Crystal; Space group; Case; Method; Remark; Result
Li₈ZrO₆; R-3; sheared by +5.4% between the [11-20] and [1-100] axes; PBEsol; -; "strain energy 5.084 meV/atom; τ 3.401 GPa"
LaY₅Al₂O₁₂; Cm; sheared by +3.38% between the [001] and [010] axes; r2SCAN; -; electron band mass 0.57 m0
Ta₂O₅; Pbam; -; PBE; -; direction-averaged hole mass mh (harmonic mean) 4.669 m0
bilayer Ruddlesden-Popper Sr₃Mo₂O₇; -; -2% biaxial strain parallel to (001); PBE; -; "mean density of states in a window of roughly ±0.4 eV centred on EF 0.378 states/eV per atom; mean in-plane stress σ∥ (positive = tensile) -6.303 GPa"
NbO₂; -; two-dimensional structure, -1.6% uniaxial strain along the shortest lattice vector; PBEsol; doubtful: the cells may differ in a second way, such as a distortion that only some of them made, so their differences needn't come from the stated change; "nearest-neighbor distance averaged over all atoms 2.019 Å; minimum first-shell coordination distance d_min of O 2.019 Å; distance from O to its farthest first-shell neighbor 2.087 Å; in-plane transverse strain 1.185 %"
ZrSn₃S₈; R-3m; -1.5% biaxial strain parallel to (0001); PBEsol; -; relative change in the (0001) interplanar spacing 0.707 %
Hf₂CN; Pmmn; ε_biax = -2.4% in the (100) plane, all other strains zero; PBE; -; "nearest-neighbor distance averaged over all atoms 2.243 Å; minimum first-shell coordination distance d_min of N 2.243 Å; distance from N to its farthest first-shell neighbor 2.309 Å"
Lu4HfO4Se4; C2/m; -; MACE-MPA-0 (machine-learned potential); -; volume per atom 18.8 A^3/atom
WAl; P-6m2; -; PBEsol; -; "mean density of states in a window of roughly ±0.2 eV centred on EF 0.619 states/eV per atom; average electron speed at the Fermi level 6.200 10⁵ m/s"
VMoSTe₃; P3m1; -; rVV10; -; enthalpy of formation -0.34 eV per atom
ordered Mo₀.₅W₀.₅S₂; -; two-dimensional structure, +6% in-plane biaxial strain; Stillinger-Weber (force field); without LO-TO splitting; ω_max(Γ) 493 cm^-1
Ti5AlI2; I4/mmm; -3% uniaxial strain along [001], other dimensions held; PBE+D3(BJ); -; "nearest-neighbor distance averaged over all atoms 2.787 Å; minimum first-shell coordination distance d_min of I 2.851 Å; distance from I to its farthest first-shell neighbor 2.851 Å"
InAlO3; P63/mmc; -; PBEsol; -; "lattice constant a 3.254 Å; lattice parameter c 11.90 Å; density 5.777 g/cm^3; nearest-neighbor distance averaged over all atoms 1.940 Å"
Ni3AuCu2Sn2; Pm; +2.4% biaxial strain in the (001) plane; PBEsol; -; relative change in the (001) interplanar spacing -2.608 %
LaY₄N₅; R-3m; +2% biaxial strain parallel to (0001); HSE06; -; calculated bandgap 0.97 eV
WSSe; P-6m2; +0.8% biaxial strain parallel to (0001); r2SCAN+D3(BJ); -; volume per atom 19.4 A^3/atom